| compound | space group | case | method | remark | result |
|---|---|---|---|---|---|
| the third transition state in the aqueous cleavage of the Si-O bond of Si(OH)3-OTi(OH)3 (a cluster model of a silicate of Ti) by water (helped by H3PO4) | - | 3 further explicit waters, etchant at 1 mol/L, associative path; at this point: Si-O breaks and H transfer | B3LYP-D4/C-PCM | - | d(Si–O) for the bond to the leaving group 1.926 Å; magnitude of the unstable-mode frequency 593 1/cm |
| dissociation of adsorbed Al(C2H5)3 into adsorbed Al(C2H5)2 and C2H5 on mixed Al/Sc-terminated Al3Sc(111) precovered with 16.4 aluminum atoms per nm² | - | slab cell with a surface area of 1.16 nm² | r2SCAN+rVV10//rev-vdW-DF2 | the same calculation in rev-vdW-DF2 missed its lab check on clean surfaces' barriers; the surface itself rearranges; an adsorbed state may be short-lived | activation energy (E_a) relative to the adsorbed reactant state 0.16 eV |
| otherwise hydrogen-terminated Si(110) surface | - | band of the bend of SiH bonded to Ge (mixed with the bend of SiH bonded to three Si; one mode per cell) at the reacting site after the step SiH3* → SiH* + H2(g) (at two bonded surface atoms (Ge-SiH3 and Ge-H)), 1.3 nm² per periodic cell | rev-vdW-DF2 | the product may have lower forms | ν̃_harm 589 1/cm |
| quartz (SiO2) | P3221 | silicon-site arsenic next to silicon-site carbon, charge 0, spin 1/2, about C1 symmetry, nucleus: O with 1 Si at 1.62 Å and 1 As at 1.73 Å, 1.73 Å from the atom with the most spin, the lower in isotropic coupling's size of 2 such | HSE06 | this charge is never the stable one | ¹⁷O principal hyperfine coupling constant (smallest in magnitude) -12.3 MHz; ¹⁷O A-tensor eigenvalue of intermediate magnitude -12.6 MHz; principal component of A(¹⁷O) with the largest absolute value -33.4 MHz; core-polarization contribution to the ¹⁷O isotropic hyperfine coupling constant 4.79 MHz |
| amorphous Si3N4 with 4.3 NH2 and 4.3 NH per 100 Å² of surface | - | reaction NH2* + pyrrole → NC4H4* + NH3, in-plane cell area 1.16 nm² | ωB97M-V//r2SCAN+rVV10 | not checked against measurements; its edge-sharing tetrahedra may be unusually reactive; one patch of a glass that a learned potential made; the slab has a lower form | final-state energy with products adsorbed, relative to reactants at infinite separation -0.60 eV; reaction energy from the separated reactants to the separated products -0.40 eV; by-product desorption energy 0.21 eV |
| CuCl2(001) slab | - | reaction Cu(CH3CN)* + CH3CN(g) → Cu(CH3CN)2* at a top Cu atom (originally bonded to 4 Cl), 1.67 nm² slab cell | r2SCAN+rVV10 | not checked against measurements; a lower magnetic state may exist; a state may be metastable; another spin state is close in energy; includes a change of distant moments | reaction energy of the ligand's uptake -0.68 eV |
| isolated Fe⁰–Au⁰ atom pair | - | lowest-lying state found, measured from the free-atom dissociation limit | scalar-relativistic MP2 | not checked against measurements | interaction energy at a separation of 0.35 Å 7391.0 eV; interaction energy at a separation of 0.9 Å 256.6 eV; interaction energy at a separation of 1 Å 157.5 eV; interaction energy at a separation of 1.1 Å 98.65 eV; interaction energy at a separation of 1.2 Å 62.88 eV; interaction energy at a separation of 1.3 Å 40.41 eV |
| polar o-phase (Pca21) ZrO2 (001) film with 6 layers of metal ions and vacuum on both sides | - | polar c axis, 1×2 supercell, 3 OH⁻ adsorbed on the positive surface and as many H⁺ on the negative surface per 53 Å² cell | r2SCAN+rVV10 | not checked against measurements; sensitive to the arrangement of H; the k-mesh can miss a band edge | E_vac − E_CBM(bulk) at the positive polar face 2.86 eV; electron affinity χ of the negatively poled surface, referenced to the bulk conduction band minimum 2.34 eV |